Computed values

r2SCAN+rVV10 predicts that a free-standing (111) slab of monoclinic (P21/c) ZrO2 with 2 cation layers (after adsorption of 4 H2O per 49 Å² on each of the two surfaces) (remark: this method missed its lab check) has a surface energy (mean of both faces, relative to the crystal and free H2O at 0 K) of -0.17 J/m2 and an energy change from the bare film (per H2O taken up, negative if favorable) of -1.306 eV.
ωB97M-V/SMD//B3LYP-D4 gives H3PO4-induced Ge–O bond rupture in the germanium model cluster GeH(GeH3)2–OH in aqueous media (3 additional explicit H₂O, etchant at 1 mol L⁻¹, associative reaction path) (remark: this method missed its lab check; rough, as its top isn't a saddle) a gas-phase electronic part of the Gibbs energy barrier at 25 °C of -9.1 kJ/mol, a continuum solvation part of the Gibbs energy barrier at 25 °C of 0.1 kJ/mol, a zero-point part of the Gibbs energy barrier at 25 °C of 4.3 kJ/mol, a thermal enthalpy part of the Gibbs energy barrier at 25 °C of 2.4 kJ/mol and an entropic (-TΔS) part of the Gibbs energy barrier at 25 °C of 49.1 kJ/mol.
HISS predicts that oxygen interstitial in low-density a-InGaZnO4 with a density of 5.24 g cm⁻³ (at a site where it rests at charge 0 as a peroxide ion, with O bonded to Ga at 1.93 Å, Zn at 2.25 Å, In at 2.48 Å, and O bonded to Zn at 2.11 Å, In at 2.15 Å, Zn at 2.38 Å) (remark: a learned potential made the glass; not checked against measurements, and a related check on crystals missed; a single hole may be bound too weakly; one site in one model; a lower form of another sort isn't counted) has a transition level below conduction band (0/-1) of 1.10 eV, a transition level below conduction band (-1/-2) of 2.05 eV, a transition level above valence band (0/-1) of 2.45 eV and a transition level above valence band (-1/-2) of 1.50 eV.
RPBE gives sulfur at a Σ3 (112)[1-10] symmetrical tilt grain boundary in face-centered cubic iridium (1.38 solutes per nm² of boundary) (remark: the same calculation in r2SCAN missed its lab check) a segregation energy from its most stable site in bulk Ir (negative if bound) (most stable site) of -1.05 eV.
harmonic transition-state theory on optB88-vdW//rev-vdW-DF2 gives SiClOC(CH3)(CHC(CH3)(O))_ad → acac_ad + SiCl_ad on RuSi(110) (CsCl prototype, Ru/Si termination) (acac: acetylacetonate) (remark: the same calculation in rev-vdW-DF2 missed its lab check on barriers; no saddle was found on the path) a log10 of the forward rate constant in s⁻¹ (200 °C) of 6.5, a log10 of the forward rate constant in s⁻¹ (300 °C) of 7.8, a log10 of the forward rate constant in s⁻¹ (400 °C) of 8.8 and a log10 of the backward rate constant in s⁻¹ (300 °C, per site at unit coverages) of 11.9.
r2SCAN on r2SCAN+rVV10 geometries predicts that the reaction Si-N + H2 → Si-H + H-N of one molecule with one Si-N bond in silicon-rich a-SiN:H ([H] = 13 at.%, cell composition Si52N56H16) (single site chosen for low TS energy: bond length 1.79 Å, attacked Si bound to 2 N and 2 Si, leaving N bound to 3 Si, Si–N–Si angles of 112° and 115° to the reacting bond) (remark: the same calculation in r2SCAN+rVV10 missed its lab check on reaction energies; the glass is a bond-switching model; the attacked bond doesn't fully break) has a reaction energy (from the free gas and the empty glass, negative if favourable) of 0.76 eV.
r2SCAN on r2SCAN+rVV10 geometries gives an N atom (in C8H20N2Si; bonded to 2 C and Si) of reacted SiH2(NEt2)2 (split into C8H20N2Si (on Ru) and 2 × H (on Ru)) on uncovered (0001) face of ruthenium (surface coverage 0.63 nm⁻²) (remark: other products may be lower) a Bader charge of N (ground state) of -1.54 e, a Bader charge of N (with the core hole, counting its charge) of -1.34 e and an adsorbate's gain of Bader electrons with the core hole (which overstates the charge transfer) of 0.67.
r2SCAN+rVV10//rev-vdW-DF2 predicts that HBr/TiSi(210) (Si termination, lattice parameters b < c < a) (remark: the same calculation in rev-vdW-DF2 missed its lab check) has an adsorption energy (negative if bound) of -0.56 eV.
r2SCAN+rVV10 gives HfO2, o-phase, Pbca, antipolar (-1% biaxial strain relative to the polar phase's (111) plane, lowest-energy orientation for this phase) (remark: not checked against measurements) a shortest edge of the pseudocubic cell of 4.980 Å, a middle edge of the pseudocubic cell of 5.029 Å and a longest edge of the pseudocubic cell of 5.203 Å.
ωB97M-V//ωB97X-D3(BJ) gives gaseous BCl(acac) (name: (acetylacetonato)chloroboron) (remark: not checked against measurements) an adiabatic ionization energy of 6.11 eV.
r2SCAN+rVV10 gives the reaction HfCp2Cl2 → Hf(C5H5)2Cl* + Cl* (HfCp2Cl2 = dichlorobis(cyclopentadienyl)hafnium) on bare (100) face of TiN (supercell area of 1.16 nm²) a Hf-Cl distance at the transition state (a bond that the reaction breaks) of 3.24 Å and a lower bound on the transition state's imaginary frequency of 58 cm-1.
B2GP-PLYP-D3(BJ)//ωB97X-D3(BJ) gives O⁻ formation from gaseous ReO2Br by electron-induced ion-pair dissociation, leaving ReOBr⁺ (remark: not checked against measurements) a thermochemical threshold energy at 0 K of 14.55 eV.
r2SCAN ΔSCF predicts that a Ga atom (neighbours O at 1.82, 1.85, 1.87 and 1.88 Å; nearest metal In at 3.04 Å) in amorphous In-Ga-Zn-O (In:Ga:Zn = 3:2:1) (no defects, quench #1) (remark: not checked against measurements; a learned potential made the glass) has a core-level Ga 2p binding-energy shift (relative to its element's mean in the defect-free film) of -0.02 eV.
rev-vdW-DF2 gives the band of the O-H stretch of OH bonded to two Al (the lower in wavenumber of 2 such; one mode per cell) at the reacting site before the step O-H* + O-HfCl3* → (O)2HfCl2* + HCl (earlier: HfCl4 binds at O-H and loses Cl as HCl) on hydroxylated α-Al2O3(0001), with 15.3 bridging OH per nm² (1.4 nm² cell) (remark: not checked against measurements) an infrared intensity (per cell, field normal to the surface) of 9.1 km/mol.
transition-state theory on rev-vdW-DF2//r2SCAN+rVV10 gives the reaction O-H* + HfCp2Cl2 → O-Hf(C5H5)2Cl* + HCl (HfCp2Cl2 = dichlorobis(cyclopentadienyl)hafnium) on β-Si3N4(0001) surface terminated with 6.0 OH nm⁻² and 6.0 NH nm⁻² (1.50 nm² slab cell, gas phase at 10 Pa) (remark: not checked against measurements; the slab has a lower form) a Arrhenius activation energy of desorption of the gaseous product (250 °C) of 0.27 eV and a log10 of the rate constant of desorption of the gaseous product in s⁻¹ (250 °C) of 12.5.
BEEF-vdW on rescaled rev-vdW-DF2 geometries predicts that a substitutional S impurity at a lattice site 1.2 Å beneath the (110) surface of Rh (S moves off-site on relaxation) (remark: the same calculation in rev-vdW-DF2 missed its lab check on pure metals) has a substitution energy (S taken from gaseous H2S minus H2, Rh returned to solid Rh) of -1.17 eV and a segregation energy (from the like site 5.2 Å deep, negative if this site is favored) of -2.10 eV.
r2SCAN-D4/SMD//B3LYP-D4 predicts that the aqueous cleavage of the Y-O bond of Y(OH)F(H2O)-OY(OH)2(H2O) (a cluster model of Y2O3) by acid hydrolysis with H3O⁺ (3 further explicit waters, etchant at 1 mol/L, hydrolysis) (remark: this method missed its lab check; the metal has fewer neighbors than in many solids, so may react far more easily than its film; the metal may hold too few waters; ωB97M-V's barriers on metals are below measured ones; forms with a further bridge, which can be much lower, were left out) has a Gibbs energy barrier at 25 °C (largest rise from the reactants or any minimum reached first) of 38.7 kJ/mol and a log10 of the Eyring rate per bond in s⁻¹ (25 °C, 1 mol/L of etchant) of 6.0.
rev-vdW-DF2 predicts that an adlayer of TiCp on Si-terminated C49-TiSi2(021) (axes a < c < b) (A = 1.9 nm²) (remark: not checked against measurements) has a mean formation energy per adsorbate (0.5 per nm², against Ti(s), CH4(g) and H2(g)) of 2.84 eV, a mean formation energy per adsorbate (1.1 per nm², against Ti(s), CH4(g) and H2(g)) of 2.86 eV, a mean formation energy per adsorbate (1.6 per nm², against Ti(s), CH4(g) and H2(g)) of 2.87 eV, a mean formation energy per adsorbate (2.1 per nm², against Ti(s), CH4(g) and H2(g)) of 3.00 eV, a mean formation energy per adsorbate (2.6 per nm², against Ti(s), CH4(g) and H2(g)) of 3.20 eV and a mean formation energy per adsorbate (3.2 per nm², against Ti(s), CH4(g) and H2(g)) of 3.36 eV.
harmonic transition-state theory on r2SCAN+rVV10//rev-vdW-DF2 gives CH4(a) → CH3(a) + H(a) on the Si-terminated (112) face of the tetragonal polymorph of WSi2 (remark: the same calculation in rev-vdW-DF2 missed its lab check on barriers) a log10 of the forward rate constant in s⁻¹ (200 °C) of -3.4, a log10 of the forward rate constant in s⁻¹ (300 °C) of -1.1, a log10 of the forward rate constant in s⁻¹ (400 °C) of 0.6, a log10 of the backward rate constant in s⁻¹ (300 °C, per site at unit coverages) of -8.1 and a log10 of the reaction probability per collision from the gas (300 °C) of -12.3.
r2SCAN with a full core hole predicts that an O atom (neighbours Ga at 1.82 Å (which has 4 O), Zn at 1.95 Å (4 O), In at 2.23 Å (5 O)) in amorphous In-Ga-Zn-O (In:Ga:Zn = 4:2:3) (melt-quench model no. 2, without defects, 1 eV smearing, energy calibration from the experimental ZnO peak position) (remark: not checked against measurements; a learned potential made the glass) has a peak cross-section of the O K-edge absorption (1st of 3 peaks) of 1.11 Mb, a peak cross-section of the O K-edge absorption (2nd of 3 peaks) of 0.63 Mb and a peak cross-section of the O K-edge absorption (3rd of 3 peaks) of 0.42 Mb.
HISS predicts that substitutional Ag in diamond cubic silicon in Fd-3m, cubic (N↑ − N↓ equivalent to 1 μB at q = 0 and 2 μB at q = -1) (remark: the spin is unsure) has a mass-weighted displacement ΔQ between the charge states (0/-1) of 1.68 amu^½ Å and a largest displacement of an atom between the charge states (0/-1) of 0.12 Å.
transition-state theory on rev-vdW-DF2//r2SCAN+rVV10 gives the reaction [C5H7O2]* + HfCp(NMe2)3 → NMe2* + [C5H7O2]Hf(C5H5)(NMe2)2* (HfCp(NMe2)3 = (cyclopentadienyl)tris(dimethylamido)hafnium) at a full inhibitor layer of acetylacetone (enol) (bound by Hacac → C5H7O2* + ½ H2; 2.7 per nm²), less one molecule per cell, on bare Cu(111) (1.48 nm² cell, gas at 10 Pa) (remark: not checked against measurements; an unconfirmed saddle; with estimated vibrations) a Arrhenius activation energy of the reaction from the adsorbed state (250 °C) of 0.86 eV, a log10 of the rate constant of the reaction from the adsorbed state in s⁻¹ (250 °C) of 1.5 and a log10 of the forward rate per site in s⁻¹, ignoring the reverse reaction (250 °C) of -5.7.
rev-vdW-DF2 gives the decomposition of adsorbed SiHN(C(CH3)(NCH3))(CH3) to adsorbed SiN(C(CH3)(NCH3))(CH3) and adsorbed H over Ni(111) a Si-H distance in the transition state (breaking bond) of 1.95 Å, a magnitude of the transition state's imaginary frequency (rigid slab) of 490 cm-1, a net Bader charge on the adsorbate in the transition state of -0.21 e and a zero-point correction to the forward barrier of -0.11 eV.
r2SCAN+rVV10 gives polar orthorhombic (Pca21) Hf0.5Zr0.5O2 with Y on 6.25% of the cation sites and compensating vacancies on 1.56% of the O sites ((111) film at 0% biaxial strain, one quasi-random Hf15Zr15Y2O63 cell, single domain, axis 1 the long one and 3 along the polarization as counted from fluorite) (remark: not checked against measurements) an elastic constant C44 of 87 GPa, an elastic constant C55 of 82 GPa and an elastic constant C66 of 118 GPa.